DFT results

gaseous Ir(allyl)(CO)2, name: (allyl)dicarbonyliridium by binary-encounter-Bethe (BEB) theory on Hartree-Fock orbitals with an ωB97M-V threshold (remark: not checked against measurements; Hartree-Fock's electronic state may differ from DFT's) -> electron-impact ionization rate coefficient (Maxwellian electrons, kT = 2 eV) 6.6e-16 m³/s, electron-impact ionization rate coefficient (Maxwellian electrons, kT = 3 eV) 4.4e-15 m³/s, electron-impact ionization rate coefficient (Maxwellian electrons, kT = 5 eV) 2.5e-14 m³/s, electron-impact ionization rate coefficient (Maxwellian electrons, kT = 10 eV) 1.2e-13 m³/s
a-SiO$_{2}$ with a surface OH coverage of 4.1 per nm², reaction W(CO)6 → W(CO)5* + CO, 10 Pa gas pressure, 1.45 nm² cell by transition-state theory on rev-vdW-DF2//r2SCAN+rVV10 (remark: this method missed its lab check on sticking probabilities; one patch of a glass that a learned potential made; the slab has a lower form) -> Arrhenius activation energy of the reaction from the adsorbed state (250 °C) 1.34 eV, log10 of the rate constant of the reaction from the adsorbed state in s⁻¹ (250 °C) 0.3, log10 of the reverse rate constant in s⁻¹ (250 °C) 9.1, log10 of the reaction probability per collision (250 °C) -12.2
Si(100)-(2×1), with one H on each dimer atom, after adsorbing 0.8 HCl per nm², removal of one surface atom as SiH2(g), 1.18 nm² cell by RPBE//r2SCAN+rVV10 (remark: not checked against measurements; a rebuilt layer, which a real surface needn't reach; an upper bound) -> removal energy (at the easiest site found, with any ligands taken from the surface) 3.82 eV
gas-phase reaction MoO2Et2 → MoO2Et + Et by a collision-limit estimate on ωB97M(2)//PBE0-D3(BJ) (remark: not checked against measurements) -> log10 of an upper bound on the high-pressure rate constant in s⁻¹ (200 °C) -10.0, log10 of an upper bound on the high-pressure rate constant in s⁻¹ (300 °C) -4.9, log10 of an upper bound on the high-pressure rate constant in s⁻¹ (400 °C) -1.3